formula & space group & case & functional & ionization energy [eV] \\
\hline
SrV$_{2}$O$_{6}$ & C2/c, monoclinic & (001) surface, film thickness 8.4 Å & GGA-PBEsol & 6.64 \\